Calculated properties

According to DFT-PBEsol, ordered Na2AgBr1.5Cl1.5 [Amm2, no. 38] has a CBM effective mass of 0.32 m_0.